Computed values

Q: What does r2SCAN give for a (001) film of NbNi3 (about 14 Å thick, with Ta for the outermost Nb)?
A: The density of states within about 0.2 eV of the Fermi level is 0.587 states/eV per atom.

Q: What does r2SCAN give for the (11-20) surface of In5P3As2 (R-3m) (5.8 Å film)?
A: The density of states within about 0.2 eV of the Fermi level is 0.483 states/eV per atom.

Task: estimate the r2SCAN+SOC result for KTlAu2Te2 (No. 164).
Answer: density of states within about 0.2 eV of the Fermi level 0.030 states/eV per atom

Task: estimate the optB88-vdW result for a film, in (001) orientation, of VMo11 (about 13 Å thick ({110} on the underlying cubic axes)).
Answer: density of states within about 0.2 eV of the Fermi level 0.725 states/eV per atom

Task: estimate the r2SCAN+SOC result for the Pd4As(001) surface (No. 114) (5.7 Å film).
Answer: density of states within about 0.2 eV of the Fermi level 0.548 states/eV per atom

Q: What does r2SCAN give for the Sc5Si3(101) surface (No. 140) (11.9 Å film)?
A: The density of states within about 0.2 eV of the Fermi level is 0.943 states/eV per atom.

Q: What does r2SCAN give for the (11-20) surface of PtNiF2 (R-3m) (7.0 Å film) (remark: doubtful)?
A: The density of states within about 0.2 eV of the Fermi level is 0.403 states/eV per atom and the spin polarisation near the Fermi level is -88.40 %.

Q: What does HSE06 give for the (110) surface of Rh2ZnGe (Fm-3m) (6.3 Å film)?
A: The density of states within about 0.2 eV of the Fermi level is 0.354 states/eV per atom.